First-principles data

Q: What does r2SCAN meta-GGA give for Ho$_{2}$SbO$_{2}$ (#139)?
A: The density of states N(E) averaged over approximately E$_{F}$ ± 0.2 eV is 1.804 states/eV per atom, the degree of spin polarisation around E$_{F}$ is -93.31 % and the maximum site-projected spin moment is 3.769 μB.

Q: What does optB88-vdW give for neutral C in an interstitial position in Ba$_{4}$CaSn$_{3}$O$_{12}$ (#229) (40-atom cell, from the pure elements) (remark: doubtful: it includes the strain energy of another functional's geometry)?
A: The formation energy is -3.79 eV.

Q: What does DFT-LDA give for Si substituting for Ga (site 2 of 2) in Ag12Ga3Sn (P4/mmm) (1 in 6) (remark: doubtful: the k-mesh, or the interpolation on it, may be too coarse)?
A: The density of states N(E) averaged over approximately E$_{F}$ ± 0.4 eV is 0.343 states/eV per atom.

Task: estimate the HSE06 hybrid DFT result for the V$_{6}$Mo$_{2}$Mn(001) surface (#12) (6.3 Å film).
Answer: theoretical E$_{gap}$ 0.00 eV

Q: What does DFT (PBEsol) give for CaV$_{2}$O$_{5}$ (#59) (remark: not the ground state)?
A: The maximum site-projected spin moment is 0.740 μB.

Task: estimate the DFT (PBEsol) result for Fe$_{5}$NiAl$_{6}$ (#65).
Answer: bulk modulus B$_{0}$ 188 GPa

Q: What does HSE06 hybrid DFT give for the TiRu$_{5}$Si$_{4}$(110) surface (#123) (6.2 Å film)?
A: The theoretical E$_{gap}$ is 0.00 eV.

Q: What does r2SCAN meta-GGA give for Ba$_{3}$OsRu$_{2}$Rh$_{3}$P$_{6}$ (#22)?
A: The average bond length from Os to its 4 closest atoms is 2.323 Å.

Q: What does HSE06 hybrid DFT give for Cl replacing Se (next to 3 Cd and 1 Ga) in AgCd$_{2}$GaS$_{2}$Se$_{2}$ (#8) (1 in 8)?
A: The substitutional energy is 0.38 eV.

Task: estimate the r2SCAN+SOC result for the (010) surface of ScPtGa (Pnma) (6.5 Å film) (remark: doubtful: it includes the strain energy of another functional's geometry).
Answer: surface energy σ 1.71 J m⁻²

Q: What does MACE-MPA-0 (machine-learned potential) give for Co$_{2}$Pd$_{2}$Ni (#107)?
A: The mean atomic volume is 12.9 Å3/atom.

Q: What does MS1 give for the VAu$_{3}$(0001) surface (#194) (9.2 Å film) (remark: not the ground state)?
A: The theoretical E$_{gap}$ is 0.00 eV.

Task: estimate the r2SCAN meta-GGA result for a neutral Zn-on-Mg antisite defect in MgTiZn$_{6}$ (#123) (32-atom cell).
Answer: mean radial shift ⟨Δr⟩ of the defect's first neighbours (negative if inward) -0.042 Å and greatest distance moved by any host atom 0.050 Å

Q: What does r2SCAN+rVV10+SOC give for a neutral V vacancy (next to 8 V) in V8Rh (I4/mmm) (27-atom cell, Rh-rich) (remark: doubtful: it includes the strain energy of another functional's geometry)?
A: The formation energy is 2.87 eV.

Task: estimate the N12 result for Fe2Al (I4/mmm).
Answer: net spin moment 1.35 Bohr magnetons per atom

Task: estimate the DFT-LDA result for the InGaTe$_{3}$(001) surface (#14) (22.1 Å film).
Answer: theoretical smallest direct gap 0.811 eV

Task: estimate the HSE06 hybrid DFT result for Fe replacing Mn (site 3 of 4) in Zr$_{3}$TaMn$_{8}$ (#8) (1 in 24).
Answer: density of states N(E) averaged over approximately E$_{F}$ ± 0.4 eV 0.367 states/eV per atom, degree of spin polarisation around E$_{F}$ -9.08 %, total spin magnetic moment of the cell 57.14 μB and maximum site-projected spin moment 3.309 μB

Q: What does AM05 give for CaLa2HfO6 (R3)?
A: The theoretical largest spacing between adjacent energy levels near the Fermi level is 4.511 eV and the theoretical HOMO-LUMO energy gap ΔE$_{HL}$ is 4.511 eV.

Task: estimate the LDA+U result for N replacing O in a sheet of CrOCl (25% N).
Answer: total spin magnetic moment of the cell 11 μB and maximum site-projected spin moment 2.811 μB

Q: What does r2SCAN+rVV10 give for a neutral S-on-Se antisite defect (next to 2 Nb and 1 Pd) in PdNb$_{2}$S$_{2}$Se$_{4}$ (#12) (27-atom cell, from the pure elements)?
A: The formation energy is -0.29 eV.

Q: What does MACE-MPA-0 (machine-learned potential) give for Ca$_{2}$ZrSnN$_{4}$ (#10)?
A: The bulk modulus B$_{0}$ is 149 GPa.

Task: estimate the HSE12 result for the SrZrO$_{3}$(010) surface (#15) (10.0 Å film).
Answer: CBM depth below vacuum 1.21 eV

Q: What does HSE06 hybrid DFT give for a neutral As vacancy in Ag$_{2}$SnAsSe$_{4}$ (#1) (32-atom cell, from the pure elements) (remark: doubtful: it includes the strain energy of another functional's geometry)?
A: The formation energy is -0.18 eV.

Q: What does DFT (PBEsol) give for Zn replacing Ta in Ta$_{3}$Sn (#223) (1 in 24)?
A: The density of states N(E) averaged over approximately E$_{F}$ ± 0.4 eV is 0.817 states/eV per atom.